Formula, System, Theory, Remark, Adsorbate binding energy Eb (more negative = stronger binding) [eV]
hexafluorobutadiene adsorbed on amorphous HfO2 with 6.7 OH per nm², "coverage 0.84 per nm², intact", RPBE-D3//r2SCAN+rVV10, "not checked against measurements; one small patch, and a learned potential made the glass", -0.46
ScCp3 adsorbed on bare Cu(111), associative (non-dissociative) adsorption at 1.14 nm⁻², r2SCAN+rVV10, "this method missed its lab check; partly dissociated, with a bond stretched by over 18%", -1.29
"MeOH adsorbed on Ir(111), with a quarter layer of O in fcc hollows (2×2)", associative (non-dissociative) adsorption at 0.98 nm⁻², r2SCAN+rVV10, not checked against measurements, -1.07
"SiHMe3 adsorbed on Si(100)-(2×1), with one Cl on each dimer atom", associative (non-dissociative) adsorption at 0.85 nm⁻², rev-vdW-DF2//r2SCAN+rVV10, not checked against measurements, -0.26